DFT results

Formula  Symmetry  System  Theory  Remark  Result
intermediate of the gas-phase reaction Al(CH3CH(CH3)O)(CH3)2 + Si(NH2)(OSiH3)3 → Al(CH3)2(NH2) + Si(OSiH3)3(OCH(CH3)2)  -  singlet, with both the old and the new bonds; second reactant: a molecular model of an amino group on oxide; surface modeled: silicon oxynitride  PBE0-D3(BJ)//ωB97X-D3(BJ)  not checked against measurements  enthalpy minus the summed enthalpies of the isolated reactants, all at 298 K -112.3 kJ/mol
Pd(111) with one Pd atom 2.3 Å below the surface replaced by Cl  -  -  rev-vdW-DF2  -  height h of Cl above the top atoms of the bare surface -2.55 angstrom; off-site displacement of Cl 0.29 angstrom; nearest-neighbor Cl–Pd distance 2.56 angstrom; net Bader charge of Cl -0.31 e; largest shift in a host atom's position 0.05 angstrom
gaseous SnH2I  -  name: dihydridoiodotin  B2GP-PLYP-D3(BJ)//ωB97X-D3(BJ)  not checked against measurements; probably a little low, as the bonds to iodine come out too short  vertical electron affinity 1.90 eV; first VDE of the corresponding monoanion 3.05 eV
gaseous GaMe2(SMe)  -  name: (methanethiolato)dimethylgallium  ωB97M-V without VV10//ωB97X-D3(BJ)  not checked against measurements  mean static electronic polarisability 13.5 Å3
gas-phase DEA pathway from Mn(O₂CH)₂ to the fragment anion O₂CH⁻ and its neutral counterpart Mn(O₂CH)  -  -  ωB97M-V//ωB97X-D3(BJ)  not checked against measurements  thermochemical reaction threshold ΔE(0 K) 1.54 eV
amorphous Ni₆₀Nb₄₀ with one added Cu atom  -  relaxed from the largest voids, mean over sites  RPBE on r²SCAN geometries  not checked against measurements; a learned potential made the glass; other atoms move most in some hops  saddle-point energy of the lowest-barrier hop relative to bulk Cu 1.75 eV
amorphous oxide with a metal composition of In:Ga:Zn = 2:2:1  -  O atom (bonded to 3 In at 2.02 to 2.32 Å), defect-free, quenched sample 3  DFT-r2SCAN  such values missed their lab check; a learned potential made the glass  ¹⁷O C_Q 4.48 MHz; quadrupolar asymmetry parameter ηQ 0.49
tetragonal P42/nmc Hf₀.₅Zr₀.₅O₂ with Al substituting 6.25% of the cation sites and charge-compensating vacancies on 1.56% of the O sites  -  clamped to the polar phase's (111) plane at -3% biaxial strain, in its own lowest orientation, one quasi-random Hf15Zr15Al2O63 cell  DFT-PBEsol  the same calculation in r2SCAN+rVV10 missed its lab check; the tetragonal cell is distorted, and is tetragonal only on average; functionals disagree widely  mean static relative permittivity at constant strain 25.7; out-of-plane static permittivity at fixed strain, fourfold axis about 55° from the film normal 22.7; lowest principal low-frequency permittivity at constant strain, electronic plus ionic 17.7; intermediate principal static κ at fixed strain 27.4; ε_max^S (static, largest principal value) 32.1
amorphous In-Ga-Zn oxide (In:Ga:Zn = 2:1:1)  -  O atom (bonded to 2 In and 2 Zn; 3.42 Å from the defect) at interstitial H (charge -1; as a hydroxyl; nearest metals Zn at 2.5 Å, Ga at 2.8 Å, In at 2.8 Å, In at 3.0 Å and In at 3.0 Å)  HSE06 on r²SCAN geometries  such values missed their lab check; a learned potential made the glass; it may ionize in a larger cell; metals trap two of the electrons, and in HSE06 such forms are almost never as stable as charge +1  ¹⁷O C_Q -1.44 MHz
amorphous InGaZnO4 (cooled at 3 K/ps)  -  In atom (neighbours O at 2.07, 2.08, 2.14, 2.21, 2.38 and 2.38 Å; nearest metal Zn at 3.07 Å; 2.69 Å from the defect) at interstitial H (charge +1; as a hydroxyl; nearest metals Ga at 2.5 Å, Ga at 2.5 Å, In at 2.7 Å, In at 2.7 Å and In at 3.0 Å)  HSE06 on r²SCAN geometries  such values missed their lab check, which had only other elements; a learned potential made the glass  quadrupole coupling constant C_Q of ¹¹⁵In 304 MHz; quadrupolar asymmetry parameter ηQ 0.28
SiGe (F-43m) with Sb replacing 3.12% of the Si atoms (7.3×10²⁰ cm⁻³)  -  ordered alloy, periodic array of neutral dopants, at the undoped r2SCAN lattice  DFT-r2SCAN  the same calculation in HSE06 missed its lab check  optical effective mass change with SOC relative to the value without SOC (undoped host, rigid bands, equal electron count) 0.0 %
aqueous cleavage of the Si-O bond of SiF-O at a corner of the cube Si8O12, whose other corners bear H (a cluster model of SiO2) by water  -  3 further explicit waters, in pure water, associative path  ωB97M-V/SMD//B3LYP-D4  this method missed its lab check  Δ‡G at 25 °C (greatest increase from the reactants or any preceding local minimum) 63.3 kJ/mol; log10 of the Eyring rate constant per bond (s⁻¹) in pure water at 25 °C 1.7
WAlB MAB phase  -  -  LAK  not checked against measurements  G/A (ballistic) across (111) 0.370 ×10¹⁵ S/m²; orientation-averaged ballistic conductance per unit area 0.322 ×10¹⁵ S/m²
amorphous oxide with a metal composition of In:Ga:Zn = 4:2:3  -  O atom (bonded to 3 In; 2.90 Å from the defect) at an O vacancy (charge +2; the missing O was bonded to 1 In, 1 Ga and 1 Zn; nearest metals Zn at 2.2 Å, In at 2.2 Å, Ga at 2.3 Å, Zn at 3.3 Å and In at 3.4 Å)  DFT-r2SCAN  such values missed their lab check; a learned potential made the glass; the sign means little, as η is near 1  ¹⁷O C_Q 4.98 MHz; quadrupolar asymmetry parameter ηQ 0.91
zinc-blende Ge₀.₅Si₀.₅  F4̄3m  Se_Ge  DD-RSH-CAM  -  zero-phonon transition energy for electron capture by the q = +2 defect 0.65 eV
amorphous oxide with a metal composition of In:Ga:Zn = 1:1:2  -  Zn atom (bonded to 4 O; 2.74 Å from the defect) at an O vacancy holding one H (charge -1; as H on metal; the missing O was bonded to 2 In and 2 Zn; nearest metals Zn at 1.6 Å, In at 1.9 Å, Zn at 2.3 Å, In at 2.8 Å and Zn at 3.5 Å)  LAK on r²SCAN geometries  such values missed their lab check; a learned potential made the glass; metals trap two of the electrons, and in HSE06 such forms are almost never as stable as charge +1  zinc-67 quadrupolar coupling C_Q 19.9 MHz